Calculated properties

With transition-state theory on rev-vdW-DF2//r2SCAN+rVV10, we obtain for the reaction Hf(OiPr)4 → Hf(OiPr)3* + OiPr* (Hf(OiPr)4 = tetraisopropoxohafnium) at a full inhibitor layer of butanethiol (bound by BuSH → C4H9S* + ½ H2; 6.1 per nm²) on clean W(110) (surface cell area 1.48 nm², p = 10 Pa) (remark: not checked against measurements; a structure isn't fully relaxed; from a constrained structure, not a true saddle; the final products' energy is unknown; with estimated vibrations) a log10 of the net rate per site in s⁻¹, ignoring competing reactions (150 °C) of -110.5, a log10 of the net rate per site in s⁻¹, ignoring competing reactions (250 °C) of -90.5 and a log10 of the net rate per site in s⁻¹, ignoring competing reactions (350 °C) of -76.8. With transition-state theory on HSE06-D3(BJ)//r2SCAN+rVV10, we obtain for the reaction O-[C3H9Si]* + InMe3 → O-InMe2* + [C3H9Si]Me (InMe3 = trimethylindium) at a full inhibitor layer of (dimethylamino)trimethylsilane (bound by SiMe3(NMe2) + H* → SiC3H9* + C2H7N; 2.7 per nm²), less one molecule per cell, on a-Al$_{2}$O$_{3}$ with an OH site density of 7.2 sites/nm² (surface cell area 1.11 nm², p = 10 Pa) (remark: not checked against measurements; its electronic state is in doubt; one patch of a glass that a learned potential made; the slab has a lower form; with estimated vibrations) a log10 of the net rate per site in s⁻¹, ignoring competing reactions (150 °C) of -31.6, a log10 of the net rate per site in s⁻¹, ignoring competing reactions (250 °C) of -25.8 and a log10 of the net rate per site in s⁻¹, ignoring competing reactions (350 °C) of -22.1. Calculations on the reaction RuCp2 → Ru(C5H5)* + C5H5* (opening one of the surface's Si-O bonds; RuCp2 = bis(cyclopentadienyl)ruthenium) on a-SiO$_{2}$ surface covered with fluorine at 4.1 atoms/nm² (surface cell area 1.45 nm², p = 10 Pa) with transition-state theory on optB88-vdW//r2SCAN+rVV10 (remark: r2SCAN+rVV10 missed its lab check on sticking probabilities; one patch of a glass that a learned potential made; the product can fall back, so it assumes a further step that takes 1 s; the slab has a lower form) yield a log10 of the net rate per site in s⁻¹, ignoring competing reactions (150 °C) of -40.4, a log10 of the net rate per site in s⁻¹, ignoring competing reactions (250 °C) of -35.0, a log10 of the net rate per site in s⁻¹, ignoring competing reactions (350 °C) of -31.3 and a log10 of the net rate per site in s⁻¹, ignoring competing reactions (450 °C) of -28.6. Calculations on the reaction Ru(PhEt)(Et-chd) → Ru(PhEt)* + Et-chd (Ru(PhEt)(Et-chd) = (1-ethyl-1,4-cyclohexadiene)(ethylbenzene)ruthenium) on a-InGaZnO$_{4}$ with an OH site density of 6.9 sites/nm² (surface cell area 1.16 nm², p = 10 Pa) with transition-state theory on HSE06-D3(BJ)//r2SCAN+rVV10 (remark: r2SCAN+rVV10 missed its lab check on sticking probabilities; a lower path may exist; crowded by its periodic images; one patch of a glass that a learned potential made; the saddle may be that of another motion; the slab has a lower form; with estimated vibrations) yield a Arrhenius activation energy of the reaction from the adsorbed state (250 °C) of 1.67 eV and a log10 of the rate constant of the reaction from the adsorbed state in s⁻¹ (250 °C) of -2.6. With transition-state theory on r2SCAN+rVV10, we obtain for the reaction Ru(tmm)(CO)3 → Ru(tmm)(CO)2* + CO (Ru(tmm)(CO)3 = tricarbonyl(trimethylenemethane)ruthenium) at a full inhibitor layer of aniline (bound by aniline → aniline*; 3.3 per nm²) on a-HfO$_{2}$ surface covered with fluorine at 6.7 atoms/nm² (surface cell area 1.19 nm², p = 10 Pa) (remark: not checked against measurements; from a constrained structure, not a true saddle; one patch of a glass that a learned potential made; the slab has a lower form; with estimated vibrations) a log10 of the net rate per site in s⁻¹, ignoring competing reactions (150 °C) of -24.5, a log10 of the net rate per site in s⁻¹, ignoring competing reactions (250 °C) of -20.1 and a log10 of the net rate per site in s⁻¹, ignoring competing reactions (350 °C) of -17.0. With r2SCAN+rVV10, we obtain for tetrakis(dimethylamido)hafnium adsorbed on a full inhibitor layer of phenol (bound by phenol → C6H5O* + H*; 1.7 per nm²), less one molecule per cell, on amorphous Si3N4 with 4.3 NH2 and 4.3 NH per nm² (1.16 nm² cell) (remark: not checked against measurements; one patch of a glass that a learned potential made; the slab has a lower form) a molecular adsorption energy (negative if bound) of -1.13 eV. Calculations on the reaction [C6H6N]* + Mo(MeCp)(CO)2(NO) → [C6H6N]Mo(MeCp)(CO)(NO)* + CO (Mo(MeCp)(CO)2(NO) = dicarbonyl(methylcyclopentadienyl)(nitrosyl)molybdenum) at a full inhibitor layer of aniline (bound by aniline → C6H6N* + ½ H2; 4.5 per nm²) on bare TiN(100) (1.78 nm² cell) with rev-vdW-DF2//r2SCAN+rVV10 (remark: not checked against measurements; from a constrained structure, not a true saddle) yield a transition-state energy (relative to the separated reactants) of 4.11 eV. With rev-vdW-DF2//r2SCAN+rVV10, we obtain for the reaction Ru(EtCp)(dmpd) → RuC14H20* (in which its Ru-C bond parts; Ru(EtCp)(dmpd) = (2,4-dimethylpentadienyl)(ethylcyclopentadienyl)ruthenium) on amorphous MoO$_{3}$ with an OH density of 4.1 nm⁻², as a model of native Mo oxide (cell footprint 1.46 nm²) (remark: not checked against measurements; one patch of a glass that a learned potential made; the path was followed in a higher electronic state) a reaction energy (from the separated reactants to the adsorbed products) of -1.46 eV. Calculations on bis(ethylcyclopentadienyl)ruthenium adsorbed on a full inhibitor layer of benzoic acid (bound by PhCOOH → C7H5O2* + ½ H2; 1.9 per nm²), less one molecule per cell, on clean Ru(0001) (cell footprint 1.57 nm²) with transition-state theory on optB88-vdW//r2SCAN+rVV10 (remark: not checked against measurements; the inhibitors move aside, over an unknown barrier; with estimated vibrations) yield a Arrhenius activation energy of molecular desorption (250 °C) of 2.42 eV, a log10 of the rate constant of molecular desorption in s⁻¹ (150 °C) of -10.4, a log10 of the rate constant of molecular desorption in s⁻¹ (250 °C) of -4.9 and a log10 of the rate constant of molecular desorption in s⁻¹ (350 °C) of -1.1. Calculations on the reaction [C6H6N]* + Ru(tmm)(CO)3 → [C6H6N]Ru(tmm)(CO)2* + CO (Ru(tmm)(CO)3 = tricarbonyl(trimethylenemethane)ruthenium) at a full inhibitor layer of aniline (bound by aniline → C6H6N* + ½ H2; 3.0 per nm²) on bare Rh(111) (0.99 nm² cell, gas at 10 Pa) with transition-state theory on optB88-vdW//r2SCAN+rVV10 (remark: not checked against measurements; an unconfirmed saddle; its electronic state is in doubt; r2SCAN+rVV10's magnetism here may be an artefact; with estimated vibrations) yield a log10 of the rate constant of the reaction from the adsorbed state in s⁻¹ (250 °C) of -4.9. With optB88-vdW//r2SCAN+rVV10, we obtain for MoO2Cl2 adsorbed on a full inhibitor layer of pyridine (bound by pyridine → C5H4N* + ½ H2; 4.6 per nm²) on clean Mo(110) (cell footprint 1.54 nm²) (remark: not checked against measurements; it binds more strongly between the inhibitors; the adsorbed precursor is ionized, so this holds only at about one per cell) a molecular adsorption energy (negative if bound) of -1.26 eV. Calculations on tricarbonyl(trimethylenemethane)ruthenium adsorbed on a full inhibitor layer of (dimethylamino)trimethylsilane (bound by SiMe3(NMe2) + H* → SiC3H9* + C2H7N; 2.3 per nm²), less one molecule per cell, on hydroxylated rutile SnO$_{2}$(110) (4.7 terminal and 4.7 bridging OH per nm²) (cell footprint 1.29 nm²) with optB88-vdW//r2SCAN+rVV10 (remark: not checked against measurements; sensitive to the slab's thickness) yield a molecular adsorption energy (negative if bound) of -0.88 eV. Calculations on the reaction [C6H5N]H* + Hf(NMe2)4 → [C6H5N]Hf(NMe2)3* + HNMe2 (Hf(NMe2)4 = tetrakis(dimethylamido)hafnium) at a full inhibitor layer of aniline (bound by aniline → C6H6N* + H*; 3.6 per nm²), less one molecule per cell, on clean CoSi$_{2}$(111) terminated by a Si-Co-Si trilayer (cell footprint 1.10 nm²) with optB88-vdW//r2SCAN+rVV10 (remark: not checked against measurements) yield a reaction energy (from the separated reactants to the separated products) of -0.09 eV. With transition-state theory on r2SCAN+rVV10, we obtain for the reaction Si-H* + MoO2Cl2 → Si-(MoO2Cl2·H)* on dimerized Si(100)-(2×1) surface saturated with one H atom per dimer atom (surface cell area 1.18 nm², p = 10 Pa) (remark: this method missed its lab check on sticking probabilities; a lower, reacted state exists; with estimated vibrations) a Arrhenius activation energy of the reaction from the adsorbed state (250 °C) of 0.68 eV, a log10 of the prefactor of the reaction from the adsorbed state in s⁻¹ (250 °C) of 12.0, a log10 of the rate constant of the reaction from the adsorbed state in s⁻¹ (250 °C) of 5.5, a log10 of the reverse rate constant in s⁻¹ (250 °C) of 4.4 and a log10 of the forward rate per site in s⁻¹, ignoring the reverse reaction (250 °C) of -3.7. Calculations on the reaction RuO3(OH)* + H2 → (RuO3(OH)·H2)* (with its H-H bond parted) on disordered RuO2 layer on Ru(0001), with 3.8 OH per nm² (a model of ruthenium's native oxide), carrying the product of O-H* + RuO4 → O-RuO3(OH)* (cell footprint 1.57 nm²) with RPBE//r2SCAN+rVV10 (remark: not checked against measurements; its electronic state is in doubt; one patch of a glass that a learned potential made; the reference surface relaxed to a lower form; the surface rearranged as it relaxed) yield an activation barrier (from the adsorbed state) of 0.78 eV, a transition-state energy (relative to the separated reactants) of 1.17 eV and a reaction energy (from the separated reactants to the adsorbed products) of -1.35 eV. Calculations on the reaction O-H* + MoCp2H2 → O-MoH(C5H5)2* + H2 (MoCp2H2 = bis(cyclopentadienyl)dihydridomolybdenum) on a-Ta$_{2}$O$_{5}$ with an OH site density of 4.7 sites/nm² (surface cell area 1.27 nm², p = 10 Pa) with transition-state theory on optB88-vdW//r2SCAN+rVV10 (remark: not checked against measurements; a structure isn't fully relaxed; one patch of a glass that a learned potential made; the slab has a lower form) yield a log10 of the rate constant of desorption of the gaseous product in s⁻¹ (250 °C) of 12.7.